First-principles data

reaction of adsorbed Si3H8 with adsorbed Br to form adsorbed SiH3SiH2SiH2 and adsorbed HBr on the Si-terminated (112) surface of MoSi2 in the tetragonal structure by rev-vdW-DF2 => Si-H bond length in the transition state (breaking bond) 1.80 Å, transition-state H–Br distance for the bond being formed 1.84 Å, absolute value of the transition-state imaginary frequency, frozen slab 675 cm-1, net atomic Bader charges summed over the adsorbate in the transition state -0.36 e, ZPE correction to the forward barrier -0.11 eV